| formula | symmetry | functional | ħω_p [eV] | Fermi-surface rms average of vF [×10⁵ m/s] | ρλ [×10⁻¹⁶ Ω m²] | ωp,min [eV] | maximum plasma energy ħω_p [eV] | resistivity–mean free path product along the best axis [×10⁻¹⁶ Ω m²] |
|---|---|---|---|---|---|---|---|---|
| La3RhPd2Sn3 | P-62m | DFT (r2SCAN) | 2.65 | 4.42 | 32.3 | 2.31 | 3.22 | 21.5 |
| Cu4 P1 | I-42m, #121 | DFT (r2SCAN) | 4.53 | 7.44 | 18.6 | 3.31 | 6.29 | 10.0 |
| Cu1 Ga5 Y2 | I4mm, #107 | DFT (r2SCAN) | 3.71 | 6.64 | 26.0 | 3.51 | 3.81 | 24.9 |
| C1 Se3 Ta3 | R-3, #148 | r²SCAN+rVV10 | 1.61 | 2.16 | 45.8 | 1.40 | 1.70 | 41.9 |
| La3Ga8 | Immm | DFT (r2SCAN) | 2.82 | 4.91 | 32.2 | 2.50 | 3.35 | 23.5 |
| Hf2 Ir3 Yb1 | P4/mmm, #123 | DFT (r2SCAN) | 3.12 | 2.96 | 19.7 | 2.21 | 3.49 | 16.1 |
| C1 Co1 La2 | Immm, #71 | r²SCAN+rVV10 | 3.08 | 3.33 | 19.2 | 0.87 | 4.53 | 9.73 |
| Ba1 Ir1 | P6_3/mmc, #194 | DFT (r2SCAN) | 4.91 | 8.07 | 19.4 | 1.72 | 8.16 | 7.74 |